Calculations on an m-Hf0.5Zr0.5O2 (010) slab in vacuum (P21/c, 6 cation layers) (cations ordered in alternating Hf and Zr planes, 1 HF per surface, in-plane cell area 27 Å²) with LDA on r2SCAN+rVV10 geometries (remark: not checked against measurements) yield a surface energy (mean of both faces, relative to the crystal and free HF at 0 K) of 0.32 J/m², an energy relative to the bulk monoclinic (P21/c) phase and free HF at 0 K of 88.3 meV per cation and an energy change from the bare film (per HF taken up, negative if favorable) of -2.201 eV.
With r2SCAN, we obtain for an O atom (neighbours Ga at 1.81 Å (which has 4 O), Ga at 1.86 Å (4 O), In at 2.23 Å (6 O); 2.62 Å from the defect) at an O vacancy (charge +2; the missing O was bonded to 1 In, 1 Ga and 2 Zn; nearest metals Zn at 1.9 Å, Ga at 2.1 Å, Zn at 2.5 Å, In at 3.0 Å and Ga at 3.1 Å) in InGaZnO4 (amorphous) (remark: such values missed their lab check; a learned potential made the glass) a quadrupole coupling C_Q of ¹⁷O of 5.15 MHz and a field-gradient asymmetry η of 0.58.
Calculations on an In atom (bonded to 5 O at 2.01 to 2.32 Å) in amorphous In-Ga-Zn oxide (In:Ga:Zn = 2:2:1) (defect-free, quenched sample 7) with r2SCAN with semicore states (remark: such values missed their lab check, which had only other elements; a learned potential made the glass; the sign means little, as η is near 1) yield a quadrupole coupling C_Q of ¹¹⁵In of -266 MHz.
Calculations on CO adsorbed on a β-Si3N4(0001) surface terminated with 6.0 NH2 nm⁻² and 6.0 NH nm⁻² (0.67 intact molecules per nm²) with RPA+rSE@PBEsol//r2SCAN+rVV10 (remark: not checked against measurements; at best metastable, as a reacted form is lower in r2SCAN+rVV10) yield an adsorption energy (negative if bound) of -0.14 eV.
Calculations on the first transition state in the aqueous cleavage of the Si-O bond of Si(OSiH3)(OH)2-OSiH3 (a cluster model of SiO2) by NH2OH (by its O) (3 further explicit waters, etchant at 1 mol/L, associative path; at this point: Si-O forms) with B3LYP-D4/C-PCM yield a Si-O distance (bond to the leaving group) of 1.648 Å, a magnitude of the imaginary frequency of 116 cm-1, a Si-O distance (forming bond) of 2.375 Å and an angle between the forming bond and the bond to the leaving group of 81 degrees.
With HSE06 (partly with r2SCAN force constants) + T-matrix, we obtain for a Pd substitutional (PdC) in cubic diamond (C) (net charge: +1, unpaired electrons: 1) (remark: not checked against measurements; leaves out scattering by the defect's spin or reorientation; rough, as its spin state depends on the k-points) a resonant phonon-scattering frequency of 4.4 THz.
With r2SCAN+rVV10//rev-vdW-DF2, we obtain for the elementary step H2O* + I* → HI* + OH* on Ni(111) (remark: not checked against measurements) a reaction energy (each species adsorbed separately) of 1.52 eV.
With HSE06 on r2SCAN geometries, we obtain for an O atom (neighbours Zn at 1.84 Å (which has 3 O), Ga at 1.86 Å (3 O), Zn at 2.13 Å (4 O); 2.45 Å from the defect) at an O vacancy (charge +1; the missing O was bonded to 1 In, 1 Ga and 2 Zn; nearest metals Ga at 1.9 Å, Zn at 2.0 Å, Zn at 2.4 Å, In at 2.6 Å and In at 3.4 Å) in amorphous In-Ga-Zn oxide (In:Ga:Zn = 3:1:2) (remark: a learned potential made the glass; this form is never the stable one in HSE06) a net s spin on the atom (in its PAW sphere) of 0.006 electrons and a net p spin on the atom (in its PAW sphere) of 0.060 electrons.